| Formula | Symmetry | Method | Remark | Result |
|---|---|---|---|---|
| MgGe2Se3 | Immm | r2SCAN | has imaginary modes | electronic permittivity 21.8; refractive index 4.67; birefringence 1.383; reflectance below the gap 0.419; electronic polarisability 27.4 Å³ per formula unit; highest polar longitudinal frequency 248 cm-1 |
| Mg3ZnO4 | Cm | HSE06 | - | electronic permittivity 2.95; refractive index 1.72; birefringence 0.020; reflectance below the gap 0.070; electronic polarisability 8.88 Å³ per formula unit |
| MgAuF6 | R-3 | r2SCAN and HSE06 | - | electronic permittivity 2.80; ionic permittivity 2.26; refractive index 1.67; birefringence 0.025; reflectance below the gap 0.064; electronic polarisability 9.10 Å³ per formula unit |
| double perovskite Sr2ScSbO6 | P2_1/c | r2SCAN | - | electronic permittivity 3.90; ionic permittivity 15.5; refractive index 1.97; birefringence 0.009; reflectance below the gap 0.107; electronic polarisability 15.3 Å³ per formula unit |
| β-Zn2P2O7 | C2/m | r2SCAN | - | electronic permittivity 3.04; ionic permittivity 11.2; refractive index 1.74; birefringence 0.030; reflectance below the gap 0.074; electronic polarisability 11.4 Å³ per formula unit |
| Y6ZnSi2S14 | P3 | r2SCAN | - | electronic permittivity 6.60; ionic permittivity 11.0; refractive index 2.57; birefringence 0.008; reflectance below the gap 0.193; electronic polarisability 74.1 Å³ per formula unit |
| Sr2CoSbO6 | C2/m | HSE06 | - | electronic permittivity 4.58; refractive index 2.14; birefringence 0.186; reflectance below the gap 0.132; electronic polarisability 16.1 Å³ per formula unit |
| cubic Mn3B7O13I boracite | - | r2SCAN+U and HSE06 | - | electronic permittivity 3.43; ionic permittivity 8.34; refractive index 1.85; birefringence 0.000; reflectance below the gap 0.089; electronic polarisability 25.0 Å³ per formula unit |